Computed values

hybrid DFT (HSE06) predicts that the Ag interstitial in Ta28.57O71.43 glass (at.%) (remark: this method missed its lab check; a learned potential made the glass; only 2 of 6 sites gave a value) has a standard deviation over sites of the vertical level above valence band (charge 0 to +1) of 0.09 eV, a standard deviation over sites of the vertical level above valence band (charge 0 to -1) of 0.28 eV and a standard deviation over sites of the vertical level above valence band (charge -1 to 0) of 0.69 eV.